{"formula": "tetragonal tin monoxide", "case": "H_i-N_O pair, charge 0", "xc": "r²SCAN", "remark": "such values missed their lab check, which had only other elements", "initial-state Sn 3d BE shift vs. pristine bulk (one atom, 2.2 Å from defect center) [eV]": -0.19, "initial-state Sn 3d BE shift vs. pristine bulk (one atom, 2.4 Å from defect center) [eV]": -0.13, "Sn 3d binding energy shift from the defect-free crystal in the initial-state approximation, for one atom 2.5 Å from the defect centre (lower value of 2 site types at this distance) [eV]": -0.13, "initial-state ΔE_B(Sn 3d) w.r.t. perfect crystal (one atom at r = 2.5 Å from defect center, higher-valued of 2 site types at this r) [eV]": 0.27, "mean initial-state Sn 3d binding energy shift of 2 atoms at 3.7 Å from the defect centre, relative to the pristine crystal [eV]": 0.03}